Computed values

| Formula | Space group | System | Functional | Remark | Result |
|---|---|---|---|---|---|
| Ru-Al compound Ru₂Al₃ | I4/mmm | freestanding [110]-oriented nanowire, 1.21 nm in diameter,, 37 atoms per repeat, as Al22Ru15, 300 K, current along the wire | PBEsol on rescaled r2SCAN geometries | not checked against measurements; functionals differ widely on its moments | ballistic Landauer conductance 5.23 G₀; area-normalized ballistic conductance 0.353 ×10¹⁵ S/m²; ballistic conductance per unit area normalised by its bulk value 0.682; conductivity relative to bulk at the same constant relaxation time 0.292; majority-spin fraction of the ballistic conductance 51 % |
| N-covered Rh(100) at a coverage of 3.5 N atoms/nm², starting from the clean surface | - | 1.15 nm² cell | r2SCAN+rVV10 | its electronic state is in doubt | initial mean Bader charge of surface Rh later bonded to 1 added N -0.04 e; average Bader charge on surface Rh atoms with 1 added N, after surface modification 0.17 e; avg. Rh-Rh back bond length, surface before modification, intact bonds, surface Rh with 1 added N 2.650 Å; post-modification average Rh–Rh back-bond distance (unbroken bonds) at surface Rh sites with 1 added N 2.683 Å |
| Cu diffusion along the coincidence interface of Ru(0001) with two sheets of graphene | - | matched at 13:16 surface cells, rotated by 13.9°, graphene strained by -1% and -1% | rev-vdW-DF2 | the same calculation in r2SCAN missed its lab check; an idealized interface | sum of migration energy along [2-1-10] and any defect formation energy 3.09 eV; sum of migration energy along [01-10] and any defect formation energy 3.09 eV; activation energy difference relative to bulk diffusion, along the easiest direction -1.66 eV; activation energy in the easiest direction minus the bulk value, plus the segregation energy -2.66 eV |
| a 4-atom Bi cluster on bare CoSi2(111), ending in a Si-Co-Si trilayer | - | unreacted with the surface | r2SCAN+rVV10 | this method missed its lab check; a larger cell may hold a lower, longer shape | flat-lying to heaped or upright conversion energy 1.07 eV |
| bilayer of GaSe-type Ga2SeTe (Se-Ga-Ga-Te from the bottom) sliding from AbbA BaaB to AbbA CbbC stacking | - | sites lettered from the bottom, anions in capitals | DFT (LDA) | not checked against measurements | lattice constant (fixed at the monolayer value) 3.865 Å; change in the electrostatic potential rise from the vacuum below to the vacuum above -38.2 mV; 2D ferroelectric polarization (half the magnitude of the out-of-plane dipole change per area on switching) 0.169 pC/m; activation energy for sliding out of the AbbA CbbC stacking 19.10 meV per unit cell; sliding barrier per area (out of AbbA CbbC stacking) 1.476 meV/Å²; sliding barrier out of AbbA BaaB stacking 16.47 meV per unit cell |
| wurtzite GaN | P63mc | Sn on Ga's site next to a vacancy of N, charge +1, spin 1/2, about C1 symmetry, nucleus: Ga with 4 N at 1.93 to 1.95 Å, 3.13 Å from the atom with the most spin | hybrid DFT (HSE06) | - | ⁶⁹Ga nuclear quadrupole coupling eQV_zz/h -4.73 MHz; EFG asymmetry parameter η 0.57; N↑ − N↓ in the atom's Voronoi cell 0.007 electrons; s-projected spin magnetization within the atom's PAW sphere 0.003 electrons; atomic p spin population ρ_p (PAW sphere) 0.003 electrons; N_d↑ − N_d↓ in the atom's PAW sphere 0.001 electrons |
| Al/Ru-terminated RuAl(110) surface with adsorbed Al(N(CH₃)₂)2Cl | - | - | rev-vdW-DF2 | - | ΔZPE_ads 0.04 eV; net charge of the adsorbed species by Bader analysis 0.01 e; adsorption-induced work function change at a coverage of one adsorbate per 1.01 nm² -0.64 eV; maximum harmonic vibrational wavenumber of the adsorbate 3022 cm-1 |
| Au/ML-WS₂ (single adatom) at 1.5% biaxial tension | - | - | HSE06+D3(BJ)//r2SCAN+rVV10 | the same calculation in r2SCAN+rVV10 missed its lab check on metal adatoms | adatom adsorption energy, E_ads = E(slab+atom) − E(slab) − E(atom) -0.883 eV |
| amorphous InGaZnO_x (In/Ga/Zn molar ratio 2/3/1) | - | O atom (bonded to 2 In, 1 Ga and 1 Zn; 2.68 Å from the defect) at an O vacancy (charge 0; the missing O was bonded to 2 In and 2 Ga; nearest metals Ga at 1.6 Å, In at 1.8 Å, In at 2.5 Å, Ga at 2.8 Å and Zn at 2.9 Å) | DFT (r2SCAN) | not checked against measurements; a learned potential made the glass; with the core hole its sign may differ | initial-state O 1s core-level shift (CLS) from the mean O binding energy in the defect-free film 0.19 eV; initial-state oxygen 1s core-electron binding energy minus that of the same atom without the defect 0.35 eV |
| amorphous indium-zinc oxide (1:5 In:Zn) | - | O vacancy holding one H (charge 0; as H on metal; the missing O was bonded to 2 In and 1 Zn; nearest metals Zn at 2.0 Å, In at 2.1 Å, In at 2.6 Å, Zn at 2.8 Å and Zn at 3.0 Å) | hybrid DFT (HSE06) | not checked against measurements; a learned potential made the glass; it may ionize in a larger cell | energy with respect to the mean of the two adjacent charge states (positive means this state is never stable) 1.47 eV |
| gaseous SnCl3(hfac) | - | name: trichloro(hexafluoroacetylacetonato)tin | G0W0@ωB97X-D3(BJ)//ωB97X-D3(BJ) | not checked against measurements | ionization energy of occupied level 2, counted from the highest, degenerate levels grouped 11.8 eV; ionization energy of occupied level 3, counted from the highest, degenerate levels grouped 12.1 eV; ionization energy of occupied level 4, counted from the highest, degenerate levels grouped 12.2 eV; ionization energy of occupied level 5, counted from the highest, degenerate levels grouped 12.4 eV; ionization energy of occupied level 6, counted from the highest, degenerate levels grouped 12.6 eV; ionization energy of occupied level 7, counted from the highest, degenerate levels grouped 13.2 eV |
| Ga on Si's site near the interface of Si3N4 on the polar faces of Al0.25Ga0.75N | - | 4.0 Å into the amorphous Si3N4 from interface 1, the metal face, (0001), of Al0.25Ga0.75N against Si3N4, at a site bonded to 4 N | DFT (r2SCAN) | one site in one model; shallow levels aren't counted; its rebonding leaves an atom further out short of a bond | q(E_F = E_VBM), Al₀.₂₅Ga₀.₇₅N 1 e; stable charge state for the Fermi level at the Al₀.₂₅Ga₀.₇₅N conduction band minimum -1 e |